crystal	symmetry	case	theory	remark	result
GaAl2B2N5	No. 44	-	revTPSS	doubtful	hole mass (harmonic mean over directions) 0.675 m_e
TiIrCoAl	No. 216	at 12 GPa	HSE06 hybrid DFT	without LO-TO splitting	top optical phonon 355 cm-1
TiCo2Ni	No. 123	-	AM05	-	density of states within about 0.2 eV of the Fermi level 1.012 states/eV per atom; mean Fermi velocity 2.284 10⁵ m/s; spin polarisation near the Fermi level -42.89 %; largest spin moment on one atom 0.820 μB
InAsS	No. 11	+2.4% uniaxial strain along [100], other dimensions held	BEEF-vdW	-	energy relative to the unstrained cell 0.951 meV/atom; uniaxial stress, positive in tension 0.572 GPa
Cu3PTe4	No. 215	-	PET-MAD-S 1.6 (machine-learned potential)	-	volume 25.8 Å³/atom
ordered LiInS1.5Se0.5	No. 5	-	PET-OMat-S+D3(BJ) (machine-learned potential)	-	volume 22.9 Å³/atom
MoPt3	No. 139	-	r2SCAN+SOC	-	volume 15.1 Å³/atom
orthorhombic CsPbBr3	Pnma	-0.8% uniaxial strain along [001]	vdW-DF3-opt2	-	energy relative to the unstrained cell 0.165 meV/atom; uniaxial stress, positive in tension -0.175 GPa
ZnZrNi2	P4/mmm	-	WC	-	density of states within about 0.2 eV of the Fermi level 0.751 states/eV per atom; mean Fermi velocity 3.387 10⁵ m/s
CsCl-type MnRh	-	+2.4% biaxial strain in the (110) plane	CHGNet 0.3.0 (machine-learned potential)	-	energy relative to the unstrained cell 5.291 meV/atom; mean in-plane stress, positive in tension 2.296 GPa
TaNi5	No. 189	-	r2SCAN meta-GGA	-	lowest optical phonon at the zone centre (negative if imaginary) 139.4 cm⁻¹
Zn2HfO4	No. 12	-	DFT-LDA	-	hole mass (harmonic mean over directions) 1.259 m_e